Simulation summary

orthorhombic PdSi [Pnma], Pd_Si-V_Si pair by PBEsol + transition-state theory with r2SCAN vibrations (remark: the same calculation in r2SCAN missed its lab check on diffusion in compounds; a lower path may exist) → log10 of the defect's own diffusion coefficient in cm²/s at 300 °C (along a) -12.9
orthorhombic Rh2Si [Pnma], Si_Rh-V_Rh pair by PBEsol + transition-state theory with r2SCAN vibrations (remark: the same calculation in r2SCAN missed its lab check on diffusion in compounds) → log10 of the defect's own diffusion coefficient in cm²/s at 300 °C (along b) -11.8
the Si adatom on Ir/Si-terminated MnP-type IrSi(010), ideal cut by r2SCAN + transition-state theory with r2SCAN vibrations (remark: this method missed its lab check on pure metals' adatoms; the perfect crystal would probably distort at 0 K; this ideal face wouldn't be stable in equilibrium; the crystal distorts easily, so it may depend on the cell) → log10 of the defect's own diffusion coefficient in cm²/s at 300 °C (across [100]) -10.6
tetragonal Al3Ru2 [I4/mmm], Al_Ru-V_Ru pair by RPBE + transition-state theory with r2SCAN vibrations (remark: the same calculation in r2SCAN missed its lab check on diffusion in compounds; uses lower magnetic states in which it wasn't relaxed) → log10 of the defect's own diffusion coefficient in cm²/s at 300 °C (in the basal plane) -23.1
tetragonal Al3Hf [I4/mmm], paired Al and Hf vacancies, Al3Ti-type structure by r2SCAN + transition-state theory with r2SCAN vibrations (remark: this method missed its lab check on diffusion in compounds) → log10 of the defect's own diffusion coefficient in cm²/s at 300 °C (in the basal plane) -15.6
Ni adatom on Ni/Si-terminated fluorite NiSi2(331), bulk-terminated, minimum-surface-energy termination by RPBE + transition-state theory with r2SCAN vibrations (remark: the same calculation in r2SCAN missed its lab check on pure metals' adatoms; a lower path may exist; this ideal face wouldn't be stable in equilibrium) → log10 of the defect's own diffusion coefficient in cm²/s at 300 °C (along [-110]) -13.9
the Si adatom on Si/Ti-terminated C49 TiSi2(001), ideal cut by RPBE + transition-state theory with r2SCAN vibrations (remark: the same calculation in r2SCAN missed its lab check on pure metals' adatoms; this ideal face wouldn't be stable in equilibrium) → log10 of the defect's own diffusion coefficient in cm²/s at 300 °C (along [100]) -6.2
CoSi2 [Fm-3m], Co on Si's site paired with one Si vacancy by r2SCAN + transition-state theory with r2SCAN vibrations (remark: this method missed its lab check on diffusion in compounds; its lowest form is 2 × Si vacancy plus Co interstitial; the vibrations may not be converged with the k-points; a lower path may exist) → log10 of the defect's own diffusion coefficient in cm²/s at 300 °C -15.9
orthorhombic LuSi [Cmcm], Lu_Si-V_Si pair by PBEsol + transition-state theory with r2SCAN vibrations (remark: the same calculation in r2SCAN missed its lab check on diffusion in compounds; a lower path may exist) → log10 of the defect's own diffusion coefficient in cm²/s at 300 °C (along b) -34.5
Al monovacancy on the Al termination of D022-type Al3V(101), bulk-terminated, minimum-surface-energy termination by r2SCAN + transition-state theory with r2SCAN vibrations (remark: this method missed its lab check on pure metals' adatoms; a lower form of the defect may exist; uses lower magnetic states in which it wasn't relaxed; this ideal face wouldn't be stable in equilibrium) → log10 of the defect's own diffusion coefficient in cm²/s at 300 °C (along [010]) -8.0, log10 of the surface mass-transport diffusivity δD in cm³/s at 100 °C (along [010], stoichiometric crystal) -23.3, log10 of the surface mass-transport diffusivity δD in cm³/s at 300 °C (along [010], stoichiometric crystal) -18.9, log10 of the surface mass-transport diffusivity δD in cm³/s at 400 °C (along [010], stoichiometric crystal) -17.7
orthorhombic Al2Ti [Cmmm], interstitial Al (Al_i), in the setting with a < b by PBEsol + transition-state theory with r2SCAN vibrations (remark: the same calculation in r2SCAN missed its lab check on diffusion in compounds; the barrier is too low for transition-state theory) → log10 of the defect's own diffusion coefficient in cm²/s at 300 °C (along a) -2.5
Al adatom on Al/Ni-terminated D513 Ni2Al3(01-11), bulk-terminated, minimum-surface-energy termination by r2SCAN + transition-state theory with r2SCAN vibrations (remark: this method missed its lab check on pure metals' adatoms; this ideal face wouldn't be stable in equilibrium) → log10 of the defect's own diffusion coefficient in cm²/s at 300 °C (across [100]) -7.7, log10 of the surface mass-transport diffusivity δD in cm³/s at 100 °C (across [100], stoichiometric crystal) -22.5, log10 of the surface mass-transport diffusivity δD in cm³/s at 300 °C (across [100], stoichiometric crystal) -17.9, log10 of the surface mass-transport diffusivity δD in cm³/s at 400 °C (across [100], stoichiometric crystal) -16.7
the Y vacancy on Al-terminated D019 Al3Y(10-11), ideal cut, lowest-energy termination by PBEsol + transition-state theory with r2SCAN vibrations (remark: the same calculation in r2SCAN missed its lab check on pure metals' adatoms; its lowest form is Al vacancy plus Al on Y's site; a lower path may exist; this ideal face wouldn't be stable in equilibrium) → log10 of the defect's own diffusion coefficient in cm²/s at 300 °C (across [010]) -33.7, log10 of the surface mass-transport diffusivity δD in cm³/s at 100 °C (across [010], stoichiometric crystal) -66.7, log10 of the surface mass-transport diffusivity δD in cm³/s at 300 °C (across [010], stoichiometric crystal) -45.8, log10 of the surface mass-transport diffusivity δD in cm³/s at 400 °C (across [010], stoichiometric crystal) -40.1
orthorhombic SiZr [Cmcm], paired Zr and Si vacancies by RPBE + transition-state theory with r2SCAN vibrations (remark: the same calculation in r2SCAN missed its lab check on diffusion in compounds) → log10 of the defect's own diffusion coefficient in cm²/s at 300 °C (along a) -18.2
orthorhombic SiY [Cmcm], Si vacancy (V_Si) by PBEsol + transition-state theory with r2SCAN vibrations (remark: the same calculation in r2SCAN missed its lab check on diffusion in compounds; a lower path may exist) → log10 of the defect's own diffusion coefficient in cm²/s at 300 °C (along a) -37.1
orthorhombic Si2Zr [Cmcm], Si vacancy (V_Si) by r2SCAN + transition-state theory with r2SCAN vibrations (remark: this method missed its lab check on diffusion in compounds) → log10 of the defect's own diffusion coefficient in cm²/s at 300 °C (along c) -6.1
the Al adatom on Al/Mo-terminated A15 Mo3Al(100), ideal cut, lowest-energy termination by PBEsol + transition-state theory with r2SCAN vibrations (remark: the same calculation in r2SCAN missed its lab check on pure metals' adatoms; this ideal face wouldn't be stable in equilibrium) → log10 of the defect's own diffusion coefficient in cm²/s at 300 °C (along the faster of two perpendicular surface axes) -12.0
orthorhombic Ni2Si [Pnma], Ni vacancy (V_Ni) by r2SCAN + transition-state theory with r2SCAN vibrations (remark: this method missed its lab check on diffusion in compounds) → log10 of the defect's own diffusion coefficient in cm²/s at 300 °C (along a) -14.0
the Pd adatom on Pd/Si-terminated Fe2P-type Pd2Si(11-21), top atoms shifted to the lowest form found in the cut's own cell by RPBE + transition-state theory with r2SCAN vibrations (remark: the same calculation in r2SCAN missed its lab check on pure metals' adatoms; the vibrations may not be converged with the k-points; the crystal distorts easily, so it may depend on the cell; may be far off, as the crystal is nearly unstable; the path runs obliquely to this direction) → log10 of the defect's own diffusion coefficient in cm²/s at 300 °C (across [11-2]) -7.0, log10 of the surface mass-transport diffusivity δD in cm³/s at 100 °C (across [11-2], stoichiometric crystal) -25.8, log10 of the surface mass-transport diffusivity δD in cm³/s at 300 °C (across [11-2], stoichiometric crystal) -19.8, log10 of the surface mass-transport diffusivity δD in cm³/s at 400 °C (across [11-2], stoichiometric crystal) -18.1
adsorbed Si atom on Rh/Si-terminated RhSi(010) (MnP type), bulk-terminated surface by PBEsol + transition-state theory with r2SCAN vibrations (remark: the same calculation in r2SCAN missed its lab check on pure metals' adatoms) → log10 of the defect's own diffusion coefficient in cm²/s at 300 °C (along [100]) -12.5, log10 of the surface mass-transport diffusivity δD in cm³/s at 100 °C (along [100], stoichiometric crystal) -30.7, log10 of the surface mass-transport diffusivity δD in cm³/s at 300 °C (along [100], stoichiometric crystal) -23.5, log10 of the surface mass-transport diffusivity δD in cm³/s at 400 °C (along [100], stoichiometric crystal) -21.5
atomic Si(ads) on the Si/Ta-terminated (101) plane of CuAl2-type Ta2Si, bulk-terminated, minimum-surface-energy termination by PBEsol + transition-state theory with r2SCAN vibrations (remark: the same calculation in r2SCAN missed its lab check on pure metals' adatoms; this ideal face wouldn't be stable in equilibrium; the path runs obliquely to this direction) → log10 of the defect's own diffusion coefficient in cm²/s at 300 °C (along [-1-11]) -20.6
TaSi2 [P6222], Si on Ta's site paired with one Ta vacancy by r2SCAN + transition-state theory with r2SCAN vibrations (remark: this method missed its lab check on diffusion in compounds; a lower path may exist) → log10 of the defect's own diffusion coefficient in cm²/s at 300 °C (along c) -41.0
CuAl2 [I4/mcm], Cu-Al divacancy by RPBE + transition-state theory with r2SCAN vibrations (remark: the same calculation in r2SCAN missed its lab check on diffusion in compounds) → log10 of the defect's own diffusion coefficient in cm²/s at 300 °C (along c) -5.9
orthorhombic Al3Ni [Pnma], interstitial Ni (Ni_i) by PBEsol + transition-state theory with r2SCAN vibrations (remark: the same calculation in r2SCAN missed its lab check on diffusion in compounds) → log10 of the defect's own diffusion coefficient in cm²/s at 300 °C (along a) -13.2
copper vacancy on the (100)-oriented surface of C2/m-structured CuAl with both Al and Cu in the terminating layer, ideally cut slab, termination of lowest surface energy, bulk cell with β = 125° by r2SCAN + transition-state theory with r2SCAN vibrations (remark: this method missed its lab check on pure metals' adatoms; a lower path may exist; this ideal face wouldn't be stable in equilibrium) → log10 of the defect's own diffusion coefficient in cm²/s at 300 °C (across [0-10]) -16.7
Pd2Al3 [P-3m1], Pd-Al divacancy by RPBE + transition-state theory with r2SCAN vibrations (remark: the same calculation in r2SCAN missed its lab check on diffusion in compounds; a lower path may exist; an unusually large prefactor, for which the harmonic approximation is untested) → log10 of the defect's own diffusion coefficient in cm²/s at 300 °C (along c) -11.7
monoclinic Al8Mo3 [C2/m], Mo vacancy (V_Mo), lattice parameter β = 101 deg by r2SCAN + transition-state theory with r2SCAN vibrations (remark: this method missed its lab check on diffusion in compounds; a lower path may exist; uses lower magnetic states in which it wasn't relaxed) → log10 of the defect's own diffusion coefficient in cm²/s at 300 °C (along b) -33.7
the Cu adatom on fcc Cu(311), ideal cut by r2SCAN + transition-state theory with r2SCAN vibrations (remark: this method missed its lab check) → log10 of the defect's own diffusion coefficient in cm²/s at 300 °C (along [0-11]) -5.5, log10 of the surface mass-transport diffusivity δD in cm³/s at 100 °C (along [0-11]) -18.0, log10 of the surface mass-transport diffusivity δD in cm³/s at 300 °C (along [0-11]) -15.3, log10 of the surface mass-transport diffusivity δD in cm³/s at 400 °C (along [0-11]) -14.6
the Al adatom on Al/Au-terminated P21/m AuAl(10-1), ideal cut, lowest-energy termination, cell with β = 92° by RPBE + transition-state theory with r2SCAN vibrations (remark: the same calculation in r2SCAN missed its lab check on pure metals' adatoms; may depend on the cell's size; this ideal face wouldn't be stable in equilibrium) → log10 of the defect's own diffusion coefficient in cm²/s at 300 °C (along [010]) -3.5
Ru self-adatom on hcp Ru(10-12), bulk-terminated, minimum-surface-energy termination by RPBE + transition-state theory with r2SCAN vibrations (remark: the same calculation in r2SCAN missed its lab check; uses lower magnetic states in which it wasn't relaxed) → log10 of the defect's own diffusion coefficient in cm²/s at 300 °C (along [010]) -10.8, log10 of the surface mass-transport diffusivity δD in cm³/s at 100 °C (along [010]) -27.2, log10 of the surface mass-transport diffusivity δD in cm³/s at 300 °C (along [010]) -21.2, log10 of the surface mass-transport diffusivity δD in cm³/s at 400 °C (along [010]) -19.6
orthorhombic HfSi2 [Cmcm], interstitial Si (Si_i) by PBEsol + transition-state theory with r2SCAN vibrations (remark: the same calculation in r2SCAN missed its lab check on diffusion in compounds) → log10 of the defect's own diffusion coefficient in cm²/s at 300 °C (along a) -9.1
tetragonal LaSi2 [I4_1/amd], Si vacancy (V_Si) by RPBE + transition-state theory with r2SCAN vibrations (remark: the same calculation in r2SCAN missed its lab check on diffusion in compounds) → log10 of the defect's own diffusion coefficient in cm²/s at 300 °C (along c) -5.9